{"compound": "BH2 on B-precovered Rh(111) (23.8 B/nm²)", "system": "1.01 nm² surface supercell", "method": "rev-vdW-DF2", "remark": "this method missed its lab check on clean surfaces; the surface itself rearranges; the layer rearranges into a lower form than its reference; an adsorbed state may be short-lived; the layer has a lower arrangement that the search missed", "formation energy referenced to gas-phase BH3 and H2 [eV]": -1.43, "shift in adsorption energy vs. the clean surface (positive if weaker) [eV]": 0.87}
{"compound": "the reaction Ni(CH3N(CH3)CH2C(CH3)O)* → Ni* + CH3N(CH3)CH2C(CH3)O* on Ni(111)", "method": "rev-vdW-DF2", "remark": "this method puts whole depositions too far uphill", "energy of reaction with all species adsorbed separately [eV]": 0.37}
{"compound": "O vacancy near the o-Hf0.5Zr0.5O2(100)/a-SiO2 interface", "system": "0.3 Å into the orthorhombic Hf0.5Zr0.5O2 from interface 1, at a site bonded to 1 Hf + 1 Si + 1 Zr", "method": "DFT-HSE06", "remark": "one site in one model; this method missed its lab check", "29Si isotropic hyperfine interaction at the main spin-bearing atom, charge state -1 [MHz]": 14.1}
{"compound": "nitrogen substituting for oxygen in amorphous InGaZnO4 with a low density of 5.24 g/cm³", "system": "substitution at O sites coordinated to 2 Ga and 1 Zn, mean of 6 sites", "method": "DFT-HSE06", "remark": "a learned potential made the glass; not checked against measurements, and a related check on crystals missed; a single hole may be bound too weakly", "E_CBM - E(+1/0) [eV]": 1.35, "E_CBM - E(0/−1) [eV]": 0.56, "E(+1/0) - E_VBM [eV]": 1.14, "E(0/−1) - E_VBM [eV]": 1.93}
{"compound": "AlMe2Cl adsorbed on fluorinated β-Ga2O3(010), with 2.9 terminal F and 8.7 bridging F per nm²", "system": "adsorbed without dissociation, 0.73/nm²", "method": "r2SCAN+rVV10", "remark": "not checked against measurements; the surface is metastable, as it has a lower form; at best metastable, as a reacted form is lower in r2SCAN+rVV10", "ΔE_ads relative to ½ [Al(CH3)2Cl]2(g) [eV]": -1.72}
{"compound": "inward migration of fluorine at the Al/Rh-terminated (110) surface of RhAl", "system": "1.3 F atoms/nm², from its most stable site on the surface to that 2.15 to 4.3 Å deep", "method": "RPBE + harmonic transition-state theory on rescaled rev-vdW-DF2 geometries and vibrations", "remark": "not checked against measurements; has an imaginary mode, so a lower structure may lie near", "log₁₀(k/s⁻¹) at 200 °C": -42.4, "log₁₀(k/s⁻¹) at 300 °C": -33.0, "log₁₀(k/s⁻¹) at 400 °C": -26.4}
{"compound": "SiF3N(CH3)2* → SiF2N(CH3)2* + F* on the Si-terminated CoSi2(111) surface", "method": "r2SCAN+rVV10//rev-vdW-DF2", "remark": "the same calculation in rev-vdW-DF2 missed its lab check; the saddle is mainly another motion than the bond's breaking", "activation energy from the adsorbed reactant [eV]": 0.41, "transition-state energy relative to the gas-phase reactant [eV]": -0.21}
{"compound": "non-crystalline In-Ga oxide of metal composition In:Ga = 1:1", "system": "O atom (neighbours Ga at 1.88 Å (which has 4 O), In at 2.21 Å (6 O), In at 2.22 Å (6 O), In at 2.36 Å (6 O)), no defects, quench #3", "method": "r2SCAN ΔSCF", "remark": "not checked against measurements; a learned potential made the glass", "core-electron binding energy shift ΔCEBE of O 1s from the O mean in the defect-free film [eV]": 0.46}